Task: estimate the r²SCAN+rVV10 result for interstitial N inside the layer in free-standing monolayer MoSi2N4 (remark: the same atoms are lower as another defect; such values missed their lab check).
Answer: ε(+/0) − Ev 0.03 eV, Ec − ε(+/0) 1.87 eV, ε(+1/0) − E_vac -5.44 eV, ε(0/-) − Ev 0.87 eV, Ec − ε(0/-) 1.03 eV and ε(0/-1) − E_vac -4.60 eV

Q: What does DD-RSH-CAM give for the W interstitial (W_i) in AlAs (remark: a lower state may be missing; spin-orbit coupling matters here, and is left out; less sure for a partly filled d or f shell; this method missed its lab check)?
A: The ε(2+/+) − Ev is 0.65 eV, the Ec − ε(2+/+) is 1.58 eV, the ε(+/0) − Ev is 1.20 eV and the Ec − ε(+/0) is 1.03 eV.